First-principles data

## BaAgBi (P63/mmc), electrons
r²SCAN + SOC results
remark: The undoped crystal's own electrons and holes change the coefficient by 10 μV/K or more up to 10¹⁹ per cm³ at 300 K, up to 10²⁰ at 600 K and up to 10²⁰ at 900 K, and the second set's often at heavier doping and lower temperature too. Those values hang on the overlap, and on giving electrons and holes the same relaxation time. r2SCAN can close a real gap
Seebeck coefficient at 300 K (doping 1e+18 per cm³): -32 μV/K
Seebeck coefficient at 300 K (doping 1e+19 per cm³): -97 μV/K
Seebeck coefficient at 300 K (doping 1e+20 per cm³): -116 μV/K
Seebeck coefficient at 300 K (doping 1e+21 per cm³): -32 μV/K

## AgIn2SbTe2 (I-4m2)
r²SCAN+rVV10 results
remark: may be too low, without LO-TO splitting
highest phonon frequency: 190 cm-1

## Sr5Bi2Te2S6 (P-3m1), T/K = 600
r²SCAN+rVV10 results
median free path (heat carriers): 9.3 nm
median speed (heat carriers): 1.7 km/s
median lifetime (heat carriers): 6.7 ps

## BaCrTeO6 (C2)
r²SCAN and HSE06 results
elastic constant (C46): -22.2 GPa

## Gd5As2O10I (C2/m)
r²SCAN results
rms displacement at 298 K (O, a): 0.084 Å
rms displacement at 298 K (O, b): 0.090 Å
rms displacement at 298 K (O, c): 0.101 Å
rms displacement at 298 K (I, a): 0.098 Å
rms displacement at 298 K (I, b): 0.093 Å
rms displacement at 298 K (I, c): 0.116 Å

## Na5Gd4Si4O16F (I-4)
r²SCAN results
highest mode slope: 6.5 cm-1/GPa
highest mode Gruneisen parameter: 0.74
least Gruneisen parameter of modes from 50 cm-1: -0.3
bulk modulus: 111 GPa

## Cu2CdSiSe4 (I-42m)
r²SCAN + SOC results
remark: The undoped crystal's own electrons and holes change the coefficient by 10 μV/K or more up to 10¹⁹ per cm³ at 900 K, and the second set's often at heavier doping and lower temperature too. Those values hang on the gap, and on giving electrons and holes the same relaxation time. r2SCAN usually makes a gap too narrow. HSE06 gives these bands a gap of 1.45 eV
undoped conductivity over relaxation time (a, 600 K): 0.0050 ×10¹⁸ per Ω m s
undoped conductivity over relaxation time (a, 900 K): 0.10 ×10¹⁸ per Ω m s
undoped conductivity over relaxation time (c, 600 K): 0.0051 ×10¹⁸ per Ω m s
undoped conductivity over relaxation time (c, 900 K): 0.099 ×10¹⁸ per Ω m s

## SrAgAs (P-62m)
r²SCAN results
rms displacement at 298 K (Sr, c): 0.094 Å
rms displacement at 298 K (Sr, perpendicular to c): 0.093 Å
rms displacement at 298 K (Ag, c): 0.134 Å
rms displacement at 298 K (Ag, perpendicular to c): 0.133 Å
rms displacement at 298 K (As, c): 0.094 Å
rms displacement at 298 K (As, perpendicular to c): 0.092 Å